Simulation summary

Calculations on TiMoN2 (No. 174) with PW91 yield an E_f of -1.26 eV per atom.
Calculations on tantalum monophosphide (No. 109) with DFT-r2SCAN yield an E_f of -1.01 eV per atom.
Calculations on TiTaCo2 (No. 25) with SevenNet-0 (machine-learned potential) yield an E_f of -0.29 eV per atom.
Calculations on ScGaMgO4 (No. 160) with DFT-PBEsol yield an E_f of -2.79 eV per atom.